Simulation summary

VRuCuAu in Pmmm by r2SCAN (remark: doubtful) => mass per unit volume 12.27 g/cc, mean nearest-neighbour (NN) spacing 2.574 Å, cell length a 3.543 Å, b lattice parameter 3.734 Å, unit-cell edge length c 4.221 Å, ⟨dNN⟩ (Cu site, 12-fold coordination) 2.716 Å
YCuAl5 in P4/mmm by r2SCAN => mass per unit volume 3.847 g/cc, mean nearest-neighbour (NN) spacing 2.649 Å, cell length a 4.259 Å, unit-cell edge length c 6.837 Å, mean first-shell distance ⟨R⟩ for the Al site 2.901 Å